Hf2TaC3 (space group Immm), (010) face | DFT (r2SCAN) | workfunction: 3.48 eV
TaNiB (space group Cmcm), (010) surface, no spin | DFT (r2SCAN) | workfunction: 5.06 eV
CaPd6Ag (space group P4/mmm), (113) face | DFT (r2SCAN) | workfunction: 4.27 eV
Ta2C (space group P-3m1), (10-10) surface | DFT-PBEsol | workfunction: 4.26 eV